{"compound": "monoclinic Fe5Co4Ge", "space_group": "C2/m", "system": "(31-2)-oriented surface", "method": "r2SCAN", "surface energy [J/m2]": 2.4}
{"compound": "tetragonal Fe3Pd4Cu", "space_group": "P4/mmm", "system": "(104)-oriented surface", "method": "r2SCAN", "surface energy [J/m2]": 1.7}
{"compound": "hexagonal Ca2ZnSn3", "space_group": "P63/mmc", "system": "(10-13)-oriented surface", "method": "r2SCAN", "remark": "perhaps lowered by a distortion", "surface energy [J/m2]": 0.7}
{"compound": "tetragonal Mg2MnF6", "space_group": "P42/mnm", "system": "(210)-oriented surface", "method": "r²SCAN+U", "surface energy [J/m2]": 0.8}
{"compound": "hexagonal ThNi2Al", "space_group": "P63/mmc", "system": "(10-12)-oriented surface, treated as non-magnetic", "method": "r2SCAN", "surface energy [J/m2]": 1.6}
{"compound": "hexagonal boron triiodide", "space_group": "P63/m", "system": "(10-12)-oriented surface", "method": "r²SCAN+rVV10", "surface energy [J/m2]": 0.1}
{"compound": "tetragonal YIn2Sn", "space_group": "P4/mmm", "system": "(221)-oriented surface", "method": "r²SCAN+rVV10", "surface energy [J/m2]": 0.9}
{"compound": "orthorhombic ScNi4Si", "space_group": "Cmmm", "system": "(201)-oriented surface, treated as non-magnetic", "method": "r2SCAN", "surface energy [J/m2]": 2.2}
{"compound": "hexagonal ErCuIn", "space_group": "P-62m", "system": "(0001)-oriented surface", "method": "r2SCAN", "surface energy [J/m2]": 1.4}
{"compound": "CF-type monocalcium aluminate", "system": "(001)-oriented surface", "method": "r²SCAN+rVV10", "surface energy [J/m2]": 1.9}
{"compound": "orthorhombic LuAP", "space_group": "Pnma", "system": "(001)-oriented surface", "method": "r2SCAN", "surface energy [J/m2]": 1.9}
{"compound": "hexagonal sodium bromide", "space_group": "P63/mmc", "system": "(21-30)-oriented surface", "lab value": "NaBr (Fm-3m): surface energy = 0.178 J/m² ((001) face, extrapolated to 0 K, cleavage or contact angle)", "method": "r2SCAN", "surface energy [J/m2]": 0.2}
{"compound": "V3N2", "space_group": "Pmn21", "system": "(121) surface", "method": "r2SCAN", "surface energy [J/m2]": 2.5}
{"compound": "trigonal Ni2Rh7", "space_group": "P-31m", "system": "(0001)-oriented surface", "method": "r2SCAN", "surface energy [J/m2]": 1.9}
{"compound": "rhombohedral Hf6InN", "space_group": "R-3", "system": "(0001)-oriented surface", "method": "r2SCAN", "surface energy [J/m2]": 1.8}
{"compound": "CoGa3", "space_group": "P42/mnm", "system": "(212) surface, no spin", "method": "r2SCAN", "surface energy [J/m2]": 1.2}
{"compound": "monoclinic Rb2KAlO3", "space_group": "C2/m", "system": "(110)-oriented surface", "method": "r2SCAN", "surface energy [J/m2]": 0.4}
{"compound": "triclinic Mn4Al11", "space_group": "P-1", "system": "(111)-oriented surface", "method": "r2SCAN", "surface energy [J/m2]": 1.5}
{"compound": "cubic magnesium sulfide", "space_group": "F-43m", "system": "(110)-oriented surface", "method": "r2SCAN", "surface energy [J/m2]": 0.7}
{"compound": "orthorhombic Fe5Co", "space_group": "Cmmm", "system": "(111)-oriented surface", "method": "r2SCAN", "surface energy [J/m2]": 2.8}
{"compound": "half-Heusler lithium zinc phosphide", "system": "(110)-oriented surface", "method": "r²SCAN+rVV10", "surface energy [J/m2]": 0.8}
{"compound": "orthorhombic Y2SeS2", "space_group": "Pnma", "system": "(101)-oriented surface", "method": "r2SCAN", "remark": "perhaps lowered by a distortion", "surface energy [J/m2]": 0.7}
{"compound": "gamma′-Ni3Al", "space_group": "Pm-3m", "system": "(111) surface", "method": "r2SCAN", "surface energy [J/m2]": 2.1}
{"compound": "rhombohedral Mn3Ge2", "space_group": "R-3m", "system": "(01-15)-oriented surface", "method": "r2SCAN", "surface energy [J/m2]": 1.4}